[r2SCAN+rVV10] Cu2HgSnTeSe3 (Cm): absolute value of eQV_zz/h at the mercury nucleus = 28.7 MHz, highest NQR transition frequency for Hg = 14.9 MHz
[r2SCAN+rVV10] La6P4Si (Cmcm, #63): energy above the hull (EAH) = 2 meV per atom, DOS(E_F) = 0.32 per eV per atom, bare Sommerfeld coefficient = 8.4 mJ/(mol K²)
[r2SCAN + SOC] Co7Hf (P4/mmm, #123): m_orb(Hf) for M ∥ c = -0.030 μB, local orbital moment on Hf for spin quantisation along the a axis = -0.027 μB
[r2SCAN+rVV10] Rb3Os2Br9 (P63/mmc), 189Os Mössbauer spectrum: Os quadrupole coupling constant = 20.05 mm/s, main component V_zz of the EFG tensor at Os = 28.2 ×10²¹ V/m², Os quadrupolar asymmetry parameter η_Q = 0.00
[DFT (r2SCAN)] amorphous Ta50Bi26Al14W10 oxide (remark: a learned potential made the glass): ε_s = 18.311
[DFT (r2SCAN)] AuPd4 (Immm, #71): main component V_zz of the EFG tensor at Au = -1.16 ×10²¹ V/m², Au quadrupolar asymmetry parameter η_Q = 0.66, absolute value of eQV_zz/h at the gold nucleus = 15.4 MHz, highest NQR transition frequency for Au = 8.22 MHz
[r2SCAN with HSE06 band edges] As2CaO6 (P-31m, #162), interstitial O (O(i)), under the most favorable growth conditions for the defect (remark: further charges may be stable): E_f(q = +3, E_F = E_VBM) = -0.40 eV, E_f(q = +2, E_F = E_VBM) = 0.56 eV
[DFT (r2SCAN)] Nb2Ir2InSb (I-42d): main component V_zz of the EFG tensor at Ir = 6.49 ×10²¹ V/m², Ir quadrupolar asymmetry parameter η_Q = 0.84
[r2SCAN+rVV10] In2STe3Zn (P1, #1): Te rms displacement from equilibrium along a, ⟨u_a²⟩^(1/2), at 298 K = 0.118 Å, rms displacement u_rms of Te along [010] at T = 298 K = 0.117 Å, rms displacement of Te along c at 298 K = 0.116 Å, S rms displacement from equilibrium along a, ⟨u_a²⟩^(1/2), at 298 K = 0.121 Å, rms displacement u_rms of S along [010] at T = 298 K = 0.123 Å, rms displacement of S along c at 298 K = 0.118 Å
[DFT (r2SCAN)] Ga3Hf5 (P63/mcm, #193): spin contribution to the total magnetic moment with SOC = 0.91 μB per formula unit
[r2SCAN + SOC] Co5CrGa4 (P4/mmm, #123): m_orb(Cr) for M ∥ c = -0.006 μB, local orbital moment on Cr for spin quantisation along the a axis = -0.001 μB
[r2SCAN+rVV10] P2S3Se3Sn (R3, #146): rms displacement of Sn along c at 298 K = 0.130 Å, rms vibrational amplitude of tin in a direction perpendicular to c at 298 K = 0.096 Å, rms displacement of P along c at 298 K = 0.116 Å, rms vibrational amplitude of phosphorus in a direction perpendicular to c at 298 K = 0.092 Å, rms displacement of Se along c at 298 K = 0.141 Å, rms vibrational amplitude of selenium in a direction perpendicular to c at 298 K = 0.111 Å
[r2SCAN+rVV10] AuBiSnTe3 (P21/m, #11): main component V_zz of the EFG tensor at Au = -9.29 ×10²¹ V/m², Au quadrupolar asymmetry parameter η_Q = 0.69
[DFT (r2SCAN)] Ag2SY6 (P21/c, #14): main component V_zz of the EFG tensor at Ag = 10.1 ×10²¹ V/m², Ag quadrupolar asymmetry parameter η_Q = 0.60, main component V_zz of the EFG tensor at S = 0.75 ×10²¹ V/m², S quadrupolar asymmetry parameter η_Q = 0.83, absolute value of eQV_zz/h at the sulfur nucleus = 1.26 MHz, highest NQR transition frequency for S = 0.700 MHz
[DFT (r2SCAN)] Au2YZn (R-3m, #166): main component V_zz of the EFG tensor at Au = 15.6 ×10²¹ V/m², Au quadrupolar asymmetry parameter η_Q = 0.00, absolute value of eQV_zz/h at the gold nucleus = 207 MHz, highest NQR transition frequency for Au = 103 MHz
[HSE06 + SOC] O1-NiO2 (P-3m1, #164), hole carriers: peak relaxation-time-normalized power factor at room temperature = 31 ×10¹⁰ W/(m K² s), peak relaxation-time-normalized power factor at 600 K = 57 ×10¹⁰ W/(m K² s), peak relaxation-time-normalized power factor at 900 K = 75 ×10¹⁰ W/(m K² s)
[DFT (r2SCAN)] Au2Pd4Ti (C2/m, #12): Ti quadrupolar asymmetry parameter η_Q = 0.16, main component V_zz of the EFG tensor at Au = 6.55 ×10²¹ V/m², Au quadrupolar asymmetry parameter η_Q = 0.34
[r2SCAN + SOC] Ta2FePd9 (P4/mmm): magnetocrystalline anisotropy constant = 0.24 MJ/m³, magnetocrystalline anisotropy (MCA) = 0.27 meV per magnetic atom
[hybrid DFT (HSE06)] IrO4Ru (Cmmm, #65): calculated E_g = 0.10 eV
[r2SCAN with HSE06 band edges] Zr3GeO8 (I-42m), Ge on Zr's site, site 4d at 0 0.5 0.25 (remark: further charges may be stable): transition level (0/3+) above E_v = 0.70 eV, transition level (0/3+) below E_c = 5.02 eV, transition level (2−/0) above E_v = 4.48 eV, transition level (2−/0) below E_c = 1.25 eV
[hybrid DFT (HSE06)] Br7K2Mn2 (P-1, #2): maximum magnitude of the atomic-sphere moment μ(Mn) = 4.24 μB, maximum magnitude of the atomic-sphere moment μ(Br) = 0.14 μB
[r2SCAN + SOC] CrGeOS (Amm2, #38): magnetocrystalline anisotropy constant = 0.013 MJ/m³, magnetocrystalline anisotropy (MCA) = 0.0052 meV per magnetic atom
[DFT (r2SCAN)] Ge2Pd6Pt (R-3m, #166): main component V_zz of the EFG tensor at Pt = 11.0 ×10²¹ V/m², Pt quadrupolar asymmetry parameter η_Q = 0.00
[DFT (r2SCAN)] ordered Co3Ge0.5Si0.5 (P4/mmm, #123): mean Bader atomic volume of cobalt = 10.8 Å3, mean Bader atomic volume of germanium = 13.2 Å3, mean Bader atomic volume of silicon = 11.4 Å3
[r2SCAN with HSE06 band edges] Hf2MgO5 (Cmcm, #63), interstitial O (O(i)), under the most favorable growth conditions for the defect: midgap formation energy = 1.42 eV
[DFT (r2SCAN)] Au2Ba3Sn3 (Cmcm, #63), 197Au Mössbauer parameters: gold quadrupole splitting Δ = 4.24 mm/s, main component V_zz of the EFG tensor at Au = 39.2 ×10²¹ V/m², Au quadrupolar asymmetry parameter η_Q = 0.34
[r2SCAN + SOC] FePtRhW (I-4m2, #119): m_orb(W) for M ∥ c = 0.035 μB, m_orb(Rh) for M ∥ c = -0.006 μB, local orbital moment on W for spin quantisation along the a axis = -0.004 μB
[DFT (r2SCAN)] Hf3Zr3IrBi2 (P-62m), 193Ir Mössbauer spectrum: iridium quadrupole splitting Δ = 6.03 mm/s, main component V_zz of the EFG tensor at Ir = 39.1 ×10²¹ V/m², Ir quadrupolar asymmetry parameter η_Q = 0.00
[r2SCAN+rVV10] Au2Se (Pn-3m, #224): main component V_zz of the EFG tensor at Au = -47.5 ×10²¹ V/m², Au quadrupolar asymmetry parameter η_Q = 0.00, absolute value of eQV_zz/h at the gold nucleus = 628 MHz, highest NQR transition frequency for Au = 314 MHz
[r2SCAN+rVV10] CdIn4P4Se (R3m, #160): root-mean-square displacement of Cd along one axis at 0 K = 0.047 Å, root-mean-square displacement of In along one axis at 0 K = 0.041 Å, root-mean-square displacement of P along one axis at 0 K = 0.050 Å, root-mean-square displacement of Se along one axis at 0 K = 0.045 Å
[DFT (r2SCAN)] Cu2S2Sn (Pm, #6): S rms displacement from equilibrium along a, ⟨u_a²⟩^(1/2), at 298 K = 0.145 Å, rms displacement u_rms of S along [010] at T = 298 K = 0.132 Å, rms displacement of S along c at 298 K = 0.124 Å
[DFT (r2SCAN)] IrMgSiZn (P63mc, #186): T_vis of a 10 nm film = 31 %